According to r2SCAN+rVV10//rev-vdW-DF2, the step HfBr4* + SiCl3* → HfBr3* + SiBrCl3* on the Si-terminated (210) facet of HfSi (axes b < c < a) (remark: this method puts whole depositions too far uphill) has a reaction energy at infinite separation of the adsorbed species of 2.12 eV.
At the PBE0-D3(BJ)//ωB97X-D3(BJ) level, the reactant complex of the gas-phase protolysis Ni(tmeda)Cl2 + CH3CH(CH3)OH → Ni(CH3CH(CH3)O)(tmeda)Cl + HCl (triplet; tmeda: tetramethylethylenediamine) (remark: not checked against measurements) shows an enthalpy at 298 K with respect to the infinitely separated reactants of -57.8 kJ mol⁻¹.
According to HISS, an N dangling bond bonded to two Si near the interface between nitridated SiO2 and Si0.75Ge0.25(110) coherently strained to Si (0.3 Å into the amorphous SiO2 from interface 2, total charge 0, reaction: N-H → bare N + H on a nearby anion) (remark: one path at one site in one model; not checked against measurements) has an E_TS − E_IS of 2.51 eV, a reverse energy barrier of 0.06 eV and an energy change of the reaction (products minus reactants) of 2.45 eV.
According to r2SCAN-D4/SMD//B3LYP-D4, the aqueous oxidation of the Si-Sb bond of SiF3-SbH2 (a cluster model of antimony-doped silicon) by HO2⁻ (3 further explicit waters, etchant at 1 mol/L, multistep oxidation) (remark: this method missed its lab check) has a relative Gibbs energy of the pre-reactive complex (25 °C, separated reactants as zero) of 18.7 kJ mol⁻¹, a free energy ΔG of the reaction intermediate referenced to infinitely separated reactants (adduct, 25 °C) of -56.3 kJ mol⁻¹, a ΔG(isolated reactants → TS2) at 25 °C (Sb-O formation, Si-Sb and O-O cleavage and H transfer in TS2) of -60.7 kJ mol⁻¹ and a relative free energy of the product complex (PC) at 25 °C, with the sum of the isolated reactants set to zero of -478.0 kJ mol⁻¹.
According to r2SCAN+rVV10//rev-vdW-DF2, CH2CC(a) → CH2(a) + C2(a), Ti5Si3(0001), Si/Ti termination (remark: the same calculation in rev-vdW-DF2 missed its lab check; run without spin, with rev-vdW-DF2's change with spin added; the program warned about an electronic state) has a transition-state energy relative to the adsorbed reactant of 1.04 eV.
According to harmonic transition-state theory on r2SCAN+rVV10//rev-vdW-DF2, the reaction HCOOH* → HCO* + OH* on Mo(110) precovered with 2.3 acac per nm² (1.75 nm² cell, acac: acetylacetonate) (remark: the same calculation in rev-vdW-DF2 missed its lab check on clean surfaces' barriers; the layer has a lower arrangement that the search missed; any barrier to entering the layer is left out) has a log10 of the probability of reaction per impinging gas molecule at 300 °C, provided the layer does not block it of 0.0.
At the r2SCAN+rVV10 on rev-vdW-DF2 geometries level, an ordered monolayer of the phosphonic acid C2H7O3P (R-PO(OH)2 → RPO3H* + ½ H2, R = ethyl) on bare Ag(111) (remark: this kind of calculation missed its lab check) shows a grafting density σ with minimum energy per molecule (σ = 3.47, 3.97 or 4.63) of 3.97 molecules/nm².
At the RPBE at r2SCAN's lattice level, the N self-interstitial paired with the N self-interstitial in GaN (charge 0, C1 symmetry, local vibrational mode: the highest of 7 found about its light atoms, shared by the defect's N and N) shows a harmonic vibrational frequency of 1517 cm⁻¹.
According to DFT (r2SCAN), an O atom (bonded to 3 In and 1 Ga; 3.29 Å from the defect) at interstitial H (charge +1; as a hydroxyl; nearest metals Zn at 2.5 Å, Ga at 2.5 Å, Zn at 2.5 Å, In at 2.7 Å and In at 2.7 Å) in amorphous In-Ga-Zn oxide (In:Ga:Zn = 2:1:2) (remark: such values missed their lab check; a learned potential made the glass; includes a lasting rearrangement of the glass) has an oxygen-17 quadrupolar coupling C_Q of 2.02 MHz and an EFG tensor asymmetry of 0.57.
At the r2SCAN+rVV10 level, the short-circuited TiN(111)/wz-Al0.67Sc0.33N(0001)/TiN(111) heterostructure with each electrode terminated by its Ti plane (8 cation planes thick, ordered alloy with zigzag chains of the rarer cation, rock-salt TiN strained to fit the film, single domain, with In in place of all the outermost cations at its top interface, polarized toward the top interface) (remark: not checked against measurements; the electrode is strained by up to 5.6%; an interface reacted) shows an electric field in the film perpendicular to the interfaces (positive in the polarisation direction) of 3.8 MV/cm.
At the DFT-PBEsol level, ZrO2:Tb (Pca2₁, 12.5% cation-site substitution, 3.12% of O sites vacant for charge balance) (stress-free, one quasi-random Zr28Tb4O62 cell, single domain, axis 1 the long one and 3 along the polarization as counted from fluorite) (remark: not checked against measurements; a more distorted form of the stress-free polar phase is lower) shows a piezoelectric constant e33 of -1.03 C/m², a piezoelectric constant e31 of -0.23 C/m², a piezoelectric constant e32 of -1.11 C/m², a piezoelectric constant e15 of 0.03 C/m² and a piezoelectric constant e24 of 0.84 C/m².
At the ωB97M-V/SMD//B3LYP-D4 with 12 explicit outer waters level, the aqueous equilibrium [Mn(SO4)(H2O)5] + SO4²⁻ ⇌ [Mn(SO4)2(H2O)4]²⁻ + H2O (ligand, in any protonation state: sulfate) (remark: this method missed its lab check; the method's mean absolute error on like measurements is 2.5 log units) shows a binding constant expressed as log10 K at 25 °C of -0.1 and a standard free energy of reaction (ΔG°_r, 25 °C) of 0.6 kJ mol⁻¹.
At the hybrid DFT (HSE06) level, the oxygen vacancy with an added nitrogen atom near the interface of SiO2 deposited on GaN(1-100) (0.7 Å into the amorphous SiO2 from interface 1) (remark: one site in one model; includes a wider rearrangement of the stack; this method missed its lab check) shows an ε(0/-1) − E_VBM, GaN of 1.64 eV.
At the DFT (r2SCAN) level, a Ga atom (bonded to 4 O; 3.30 Å from the defect) at an O vacancy (charge +2; the missing O was bonded to 1 In and 2 Ga; nearest metals Ga at 2.1 Å, Ga at 2.3 Å, In at 2.4 Å, Ga at 3.1 Å and Ga at 3.2 Å) in amorphous In-Ga oxide (In:Ga = 1:5) (remark: such values missed their lab check; a learned potential made the glass; includes a lasting rearrangement of the glass; the sign means little, as η is near 1) shows a ⁷¹Ga QCC (C_Q) of -18.7 MHz and an EFG tensor asymmetry of 0.91.
At the DFT (r2SCAN) level, a C antisite on the Si site paired with B on the Si site in 4H-SiC (4H polytype, charge 0, C1 symmetry, local vibrational mode: the 2nd highest of 5 found about its light atoms, mostly of atoms other than the defect's C and B, in a phonon gap) (remark: further local modes may be missing) shows a kinetic energy fraction of the mode localized on the larger contributor of the 2 C neighbors at 1.64 Å from the defect B of 0.18, a kinetic energy distribution (KED) fraction for one carbon atom 1.65 Å from the defect's boron of 0.18, a proportion of the vibrational mode's kinetic energy localised on the carbon neighbour with the greater share among the 2 at 1.69 Å from the defect's carbon of 0.12, a squared amplitude of the normalised mass-weighted eigenvector on a C atom 1.64 Å from the defect B, smaller of 2 such values of 0.04, a proportion of the vibrational mode's kinetic energy localised on the boron of the defect of 0.04 and a proportion of the vibrational mode's kinetic energy localised on one carbon atom 1.68 Å from the defect's carbon of 0.03.
At the HSE06 at r2SCAN's lattice level, H in an interstitial position paired with B on the Ga site in GaAs (charge -1, C3v symmetry, local vibrational mode: the highest of 4, mainly a stretch of B-H) shows a harmonic frequency calculated in the 64-atom host supercell with one k-point of 2444 cm⁻¹.
According to r2SCAN+rVV10 on rev-vdW-DF2 geometries, an ordered monolayer of the carboxylic acid C12H24O2 (R-COOH → RCOO* + ½ H2, R = undecyl) on pristine (110) facet of Ta (4.35 molecules per nm², 1 per cell) (remark: not checked against measurements) has a WF of the uncoated surface of 5.01 eV.
According to optB88-vdW//rev-vdW-DF2, H transfer to the surface (Si2H6* → SiH3SiH2* + H*) on the Si-terminated (112) slab of tetragonal WSi2 with a preadsorbed F layer of 16.9 atoms nm⁻² (1.24 nm² cell) (remark: the same calculation in rev-vdW-DF2 missed its lab check on clean surfaces' barriers; the layer has a lower arrangement that the search missed; the surface itself rearranges; counts from the reactant's rearranged layer; the top may be too high, as its layer is in a higher form than the reactant's; may include a further rebuilding of the surface; it binds differently on the clean surface) has a transition-state energy relative to that on the clean surface, both referenced to the gas phase of 1.24 eV.
At the ωB97M-V/C-PCM//B3LYP-D4 level, Hf–O bond cleavage in Hf(OH)3-OHf(OH)3 (a cluster model of HfO2) by F⁻ in aqueous solution (2 further explicit waters, etchant at 1 mol/L, a path on which the metal first binds the new group) (remark: this method missed its lab check; includes the metal's uptake of water; the metal may hold too few waters; forms with a further bridge, which can be much lower, were left out) shows a relative free energy of the product complex (PC) at 25 °C, with the sum of the isolated reactants set to zero of -105.8 kJ mol⁻¹.
At the hybrid DFT (HSE06) level, nitrogen vacancy near the Al2SiO5/GaN(0001) interface (0.8 Å into the GaN from interface 2, the N face, (000-1), of GaN against Al2SiO5, at a site bonded to 3 Ga + 1 Si) (remark: one site in one model) shows a total spin moment in charge state -1 of 0.00 Bohr magnetons and a d_min(Si-Ga) across the vacancy, q = -1 of 2.69 Å.
According to ωB97X-D3(BJ), the gas-phase insertion Pt(MeCp)(CH3)3 + SiF2 → Pt(SiF2CH3)(MeCp)(CH3)2 has a Hirshfeld (stockholder) charge of platinum in the product of 0.40 e and a Hirshfeld (stockholder) charge of silicon in the product of 0.36 e.
At the r2SCAN molecular dynamics level, one impact of a neutral 25 eV Kr atom on (2×1)-reconstructed Si0.5Ge0.5(100) surface with every dimer atom capped by a single Cl (incident along the normal, aimed at a point 0.1 Å from the highest Si atom, on a line that passes 0.64 Å from Cl 1.9 Å above the top and 0.10 Å from Si at the top, slab at 0 K, depths below the host's highest atom, negative above it) (remark: one trajectory, not a mean) shows a projectile depth d(t = 57.8 fs) of -2.49 Å, a projectile depth d(t = 76.2 fs) of -1.94 Å, a projectile depth d(t = 132.5 fs) of -0.72 Å, a projectile depth d(t = 216.5 fs) of -1.10 Å, a projectile depth d(t = 258.5 fs) of -1.71 Å and a projectile depth d(t = 336.5 fs) of -2.96 Å.
According to ωB97X-D3(BJ), the IrCl(CO)3 + SiH2I2 → IrI(CO)3 + SiH2ClI TS (ligand exchange, gas phase) (singlet path) has an absolute frequency of the imaginary mode of 100 cm⁻¹ and a net Hirshfeld charge on the first reactant moiety of 0.04 e.
According to RPBE, F diffusion along the coherent interface of Ir(111) with Ru(0001) (matched at 1:1 surface cells, rotated by 0°, Ru strained by 0.5% and 0.5%) (remark: the same calculation in r2SCAN missed its lab check; an idealized interface) has a migration energy of the substitutional fluorine–iridium vacancy complex along [-101] of 2.36 eV, a migration energy of the substitutional fluorine–iridium vacancy complex along [1-21] of 2.36 eV, an E_m(F_i) along [-101] of 0.92 eV and an E_m(F_i) along [1-21] of 0.92 eV.
According to LAK with a full core hole on r2SCAN geometries, an O atom (neighbours Ga at 1.81 Å (which has 4 O), Zn at 1.90 Å (4 O), Zn at 1.99 Å (4 O)) in amorphous oxide of Ga and Zn in the atomic ratio 1:1 (defect-free, quenched sample 6, 1 eV broadening, energy scale calibrated to ZnO's measured peak) (remark: such values missed their lab check; a learned potential made the glass) has an oxygen K-edge XAS onset (0.25 Mb cross-section threshold) of 532.28 eV, a center of mass of the O K-edge XAS spectrum between 528 and 548 eV of 538.55 eV, an O K-edge XAS peak position (1st of 2 peaks) of 535.2 eV and an O K-edge photoabsorption peak location (no. 2 of 2) of 545.6 eV.
At the r2SCAN+rVV10 level, the reaction ZrCl4 → ZrCl3* + Cl* (dissociative adsorption) on bare TiO2 anatase (101) (1.16 nm² cell) (remark: not checked against measurements) shows an adsorption energy prior to reaction (negative values indicate binding) of -2.67 eV, a reaction energy ΔE_r with respect to the isolated reactants of -1.89 eV and a ΔE_rxn relative to the separated reactants, best site found of -2.15 eV.
At the r2SCAN+rVV10//rev-vdW-DF2 level, the splitting of surface-bound MoO2I2 into surface-bound MoO2I and one iodine adatom on the molybdenum/silicon-terminated (110) face of tetragonal MoSi2 (remark: the same calculation in rev-vdW-DF2 missed its lab check; it probably has a faster way to split) shows a transition-state energy relative to the adsorbed reactant of 0.20 eV and an apparent activation barrier, referenced to the gas-phase reactant of -4.41 eV.
According to DD-RSH-CAM, Ta in an interstitial position in Pb2ZrTiO6 (space group R3m, no. 160) (remark: the guest may have taken a host atom's site; this charge state isn't settled) has a shortest Ta–O separation, defect charge +1 of 1.89 Å.
According to HSE06 on r2SCAN geometries, an O atom (bonded to 2 Ga and 2 Zn; 2.51 Å from the defect) at an O vacancy (charge 0; the missing O was bonded to 1 In, 2 Ga and 1 Zn; nearest metals In at 1.6 Å, Ga at 2.0 Å, Zn at 2.1 Å, Ga at 2.2 Å and Zn at 3.6 Å) in amorphous oxide with a metal composition of In:Ga:Zn = 1:3:2 (remark: such values missed their lab check; a learned potential made the glass) has an oxygen-17 quadrupolar coupling C_Q of 1.82 MHz.
At the HSE06 (partly with r2SCAN force constants) + T-matrix level, Hf on the Si site in β-Si3N4 (charge -2) (remark: not checked against measurements; the defect's scattering is probably a little low; a charged defect's resonance can depend on the cell's size; this method makes the pure crystal's conductivity far too high) shows a lowest resonance frequency in phonon scattering from the phase shifts, including broad resonances of 3.1 THz.
At the hybrid DFT (HSE06) level, Ca on Y's site next to Hf on Y's site in cubic Y2O3 (space group Ia-3) (charge +1, spin 1/2, on the Y site with 6 O at a mean 2.28 Å and the Y site with 6 O at a mean 2.28 Å, about C1 symmetry, nucleus: Ca with 6 O at 2.34 to 2.51 Å, part of the defect, 2.51 Å from the atom with the most spin) (remark: the isotropic part lacks core polarization) shows a Ca-43 hyperfine principal value with the smallest modulus of -0.39 MHz, a ⁴³Ca hyperfine tensor eigenvalue of intermediate absolute value of 1.21 MHz and a principal ⁴³Ca hyperfine coupling largest in magnitude of 1.30 MHz.
At the ωB97X-D3(BJ) level, gaseous Cu(nacnac)(PF3)⁺ (doublet, cation of: (N,N'-dimethyl-2,4-pentanediiminato)(trifluorophosphine)copper) shows a Cu–N interatomic distance (central atom to ligand) of 1.990 Å, an internuclear separation R(Cu–P) of 2.151 Å, a N–Cu–N angle of 99 degrees, a smallest nitrogen–copper–phosphorus angle of 130 degrees and a θ_max(N–Cu–P) of 131 degrees.